DFT results

- Ag4Cd2SeSn2Te7 (Cm), intermediate pair: DFT (LDA) (remark: doubtful: it includes the strain energy of another functional's geometry) energy of the pair relative to the two isolated defects 0.016 eV
- CaPdAuAg (I-4m2), (100) surface, 6.3 Å film: DFT-r2SCAN (remark: doubtful) D(E) averaged from about 0.2 eV below to about 0.2 eV above EF 0.358 states/eV per atom